A neutral Al atom on In's site in bare InAs(110) (1.57 nm² cell) was studied in r2SCAN+rVV10, where its q_Bader(Al), first atomic layer equals 1.92 e, its Bader charge of Al in the second atomic layer equals 2.05 e, its third-layer Al Bader charge equals 2.06 e, its net Bader charge of the aluminum atom in the fourth atomic layer equals 2.07 e and its q_Bader(Al), sixth atomic layer equals 2.07 e.